vacancy-compensated Y-doped ZrO₂ (monoclinic, P21/c) with 12.5% Y on cation sites and 3.12% vacancies on O sites, unstressed, disorder represented by a single Zr₂₈Y₄O₆₂ quasirandom cell / GGA-PBEsol (remark: not checked against measurements; a more distorted form of the stress-free polar phase is lower) / ΔE relative to the polar Pca2_1 phase: -43.0 meV per formula unit
vacancy-compensated Sc-doped Hf₀.₅Zr₀.₅O₂ (monoclinic, P21/c) with 12.5% Sc on cation sites and 3.12% vacancies on O sites, unstressed, disorder represented by a single Hf₁₄Zr₁₄Sc₄O₆₂ quasirandom cell / r²SCAN (remark: not checked against measurements) / ΔE relative to the polar Pca2_1 phase: -49.2 meV per formula unit
P42/nmc-phase Hf₀.₅Zr₀.₅O₂ with 6.25% Gd and 3.12% Ce cation substitution, compensated by vacancies on 1.56% of the O sites, unstressed, disorder represented by a single Zr₁₅Hf₁₄Gd₂CeO₆₃ quasirandom cell / GGA-PBEsol (remark: the same calculation in r2SCAN+rVV10 missed its lab check) / ΔE relative to the polar Pca2_1 phase: 10.6 meV per formula unit
antipolar orthorhombic (Pbca) Hf₀.₅Zr₀.₅O₂ co-doped with 12.5 cat.% La and 12.5 cat.% Nb, unstressed, disorder represented by a single Hf₁₂Zr₁₂La₄Nb₄O₆₄ quasirandom cell / DFT-LDA (remark: not checked against measurements) / ΔE relative to the polar Pca2_1 phase: -5.4 meV per formula unit
tetragonal (P42/nmc) ZrO2 with Y on 12.5% of the cation sites and F on 6.25% of the anion sites, stress-free, one quasi-random Zr28Y4O60F4 cell / HSE06 on r2SCAN+rVV10 geometries (remark: the same calculation in r2SCAN+rVV10 missed its lab check) / ΔE relative to the polar Pca2_1 phase: 14.8 meV per formula unit
t-HfO₂:Ca (P42/nmc) with 3.12% Ca on the cation sublattice and 1.56% charge-compensating V_O on the O sublattice, unstressed, disorder represented by a single Hf₃₁CaO₆₃ quasirandom cell / GGA-PBEsol (remark: the same calculation in r2SCAN+rVV10 missed its lab check) / ΔE relative to the polar Pca2_1 phase: 53.3 meV per formula unit
t-phase Hf₀.₅Zr₀.₅O₂ (space group P42/nmc) with 6.25 cation% Ca and 6.25 cation% W, unstressed, disorder represented by a single Hf₁₄Zr₁₄Ca₂W₂O₆₄ quasirandom cell / r²SCAN (remark: the same calculation in r2SCAN+rVV10 missed its lab check; the tetragonal cell is distorted, and is tetragonal only on average) / ΔE relative to the polar Pca2_1 phase: 4.6 meV per formula unit
tetragonal (P42/nmc) Hf0.5Zr0.5O2 with C on 6.25% of the cation sites, stress-free, one quasi-random Hf15Zr15C2O64 cell / HSE06 on r2SCAN+rVV10 geometries (remark: the same calculation in r2SCAN+rVV10 missed its lab check; the tetragonal cell is distorted, and is tetragonal only on average) / ΔE relative to the polar Pca2_1 phase: 14.6 meV per formula unit
tetragonal (P42/nmc) Hf0.5Zr0.5O2 with Ga on 12.5% of the cation sites and Nb on 12.5% of the cation sites, stress-free, one quasi-random Hf12Zr12Ga4Nb4O64 cell / GGA-PBEsol (remark: the same calculation in r2SCAN+rVV10 missed its lab check; the tetragonal cell is distorted, and is tetragonal only on average) / ΔE relative to the polar Pca2_1 phase: -10.5 meV per formula unit
monoclinic (P21/c) Hf0.5Zr0.5O2 with Er on 12.5% of the cation sites and compensating vacancies on 3.12% of the O sites, stress-free, one quasi-random Hf14Zr14Er4O62 cell / DFT-LDA (remark: not checked against measurements) / ΔE relative to the polar Pca2_1 phase: -16.1 meV per formula unit
tetragonal (P42/nmc) HfO2 with Ga on 18.8% of the cation sites and compensating vacancies on 4.69% of the O sites, stress-free, one quasi-random Hf26Ga6O61 cell / GGA-PBEsol (remark: the same calculation in r2SCAN+rVV10 missed its lab check; the tetragonal cell is distorted, and is tetragonal only on average) / ΔE relative to the polar Pca2_1 phase: -45.6 meV per formula unit
monoclinic (P21/c) ZrO₂ with Y on 3.12% and Ga on 3.12% of cation sites and compensating vacancies on 1.56% of O sites, unstressed, disorder represented by a single Zr₃₀YGaO₆₃ quasirandom cell / HSE06 on r2SCAN+rVV10 geometries (remark: not checked against measurements) / ΔE relative to the polar Pca2_1 phase: -56.8 meV per formula unit